Computed values

fergusonite NdNbO4 by r²SCAN (remark: 4f moments left out) → total magnetic moment per atom 0.00 μB per atom
Mg3In2Se6 (R-3m) by r²SCANh → total magnetic moment per atom 0.00 μB per atom
Ag16Cd8RhSi7O32 (P1) by r²SCAN (remark: the magnetic order is undecided) → total magnetic moment per atom 0.02 μB per atom
barium neodymium nickel oxide BaNd2NiO5 (Immm) by HSE (remark: 4f moments left out) → total magnetic moment per atom 0.00 μB per atom
hafnium titanium germanide Hf2Ti3Ge3 (P6_3/mcm) by r²SCAN → total magnetic moment per atom 0.00 μB per atom
magnesium mercury cadmium selenide MgHg2CdSe4 (I-42m) by r²SCAN+rVV10 → total magnetic moment per atom 0.00 μB per atom
hafnium zirconium oxide HfZr4O (C2/c) by r²SCAN → total magnetic moment per atom 0.00 μB per atom
tin oxide Sn3O4 (P2_1/c) by r²SCAN+rVV10 → total magnetic moment per atom 0.00 μB per atom
TlSbTe2 (R-3m) by HSE → total magnetic moment per atom 0.00 μB per atom
Pr15InI16O80 (C2) by r²SCAN (remark: 4f moments left out) → total magnetic moment per atom 0.00 μB per atom
intermetallic Hf2NbIn (P4/mmm) by r²SCAN → total magnetic moment per atom 0.00 μB per atom
Li2Zr6BCl15 (I4/mmm) by r²SCAN+rVV10 → total magnetic moment per atom 0.00 μB per atom
Sr7Mn4InSb4O24 (P1) by HSE → total magnetic moment per atom 0.03 μB per atom
Bi3AsTe6 (R3m) by rev-vdW-DF2 → total magnetic moment per atom 0.00 μB per atom
AuIn3P2Te2 (P-4m2) by r²SCAN+rVV10 → total magnetic moment per atom 0.00 μB per atom
V2O5 (Pnma) by r²SCAN+rVV10 → total magnetic moment per atom 0.00 μB per atom
yttrium cobalt oxide Y2Co2O7 (Fd-3m) by r²SCAN → total magnetic moment per atom 0.00 μB per atom
calcium niobium oxide Ca3Nb2O8 (C2/m) by r²SCAN → total magnetic moment per atom 0.00 μB per atom
Na3BN2 (P2_1/c) by r²SCAN+rVV10 → total magnetic moment per atom 0.00 μB per atom
ruthenium iridium telluride RuIr2Te6 (C2/m) by r²SCAN → total magnetic moment per atom 0.00 μB per atom
gallium bismuth telluride Ga2BiTe (P4/mmm) by r²SCAN+rVV10 → total magnetic moment per atom 0.00 μB per atom
CePtSi2 (Cmcm) by r²SCAN → total magnetic moment per atom 0.00 μB per atom
Cu16Cd8Si7CSe24S8 (Cm) by r²SCANh → total magnetic moment per atom 0.00 μB per atom
tungsten oxide W18O49 (P2/m) by r²SCAN+U+rVV10 (remark: the magnetic order is undecided) → total magnetic moment per atom 0.00 μB per atom